Calculated properties

DFT (LDA) run on SbSeI [No. 62] finished: highest zone-center phonon frequency with LO-TO splitting = 211 cm^-1
r2SCAN, harmonic run on Ag2WO4 [Pnn2] finished: highest zone-center phonon frequency with LO-TO splitting = 895 cm^-1
HSEsol run on HgCr2S4 [Fd-3m] finished: highest zone-center phonon frequency with LO-TO splitting = 398 cm^-1
DFT-r2SCAN run on rock-salt TiN [Fm-3m] (remark: the same as without the splitting, since it is a metal in r²SCAN) finished: highest zone-center phonon frequency with LO-TO splitting = 523 cm^-1
r2SCAN+D4 run on NaCl-type KBr finished: highest zone-center phonon frequency with LO-TO splitting = 165 cm^-1, zone-center LO phonon frequency = 165 cm^-1; vs experimental value: zone-centre LO phonon = 166 cm⁻¹
revPBE run on FePS3 [C2/m] finished: highest zone-center phonon frequency with LO-TO splitting = 561 cm^-1
HSEsol run on wolframite-type MgWO4 [No. 13] finished: highest zone-center phonon frequency with LO-TO splitting = 957 cm^-1
revPBE+D3 run on beta-K2CrO4 finished: highest zone-center phonon frequency with LO-TO splitting = 955 cm^-1
BLYP run on Sc3CrO6 [No. 148] finished: highest zone-center phonon frequency with LO-TO splitting = 681 cm^-1
DFT-PBEsol run on zircon-type LuVO4 [I41/amd] finished: highest zone-center phonon frequency with LO-TO splitting = 955 cm^-1
PBEsol, harmonic, on the crystal relaxed again in that run on pyrope (Mg3Al2Si3O12) finished: highest zone-center phonon frequency with LO-TO splitting = 1038 cm^-1
optB86b-vdW run on KEuGeS4 [P21] (remark: the same as without the splitting, since it is a metal in optB86b-vdW) finished: highest zone-center phonon frequency with LO-TO splitting = 396 cm^-1